ordered ZnS0.375Te0.625 (#6), neutral sulfur vacancy (V_S) (site 3 of 3), 32-atom cell, chemical potentials of the pure elements by PET-OMat-S (machine-learned potential) => formation energy 3.31 eV
TaWMo2Se8 (Imm2), In substituting for Mo, 1 in 4 by r²SCAN+D3(BJ) => lattice constant a 3.411 Å, lattice constant b 25.65 Å, lattice constant c 5.918 Å, mean distance from the doped site to its 6 nearest neighbours 2.680 Å, change in volume per atom 3.594 %
In2Si2O7 (#12), tungsten replacing silicon (W_Si), 1/6 substitution by HSE06 => calculated widest gap near the Fermi level 3.567 eV, calculated gap between filled and empty levels 0.298 eV, net spin moment of the cell 2 μB, largest spin moment on one atom 1.422 μB
TaCrAlC, (10-10)-cut slab, approximately 8 Å thick, indexed in the ordered unit cell, with Ti on the outermost Al sites by PBEsol (remark: doubtful) => mean distance to the nearest neighbour 2.135 Å, height between the outermost atoms 6.693 Å, distance from a replaced site to the nearest atom of the rest of the film 2.279 Å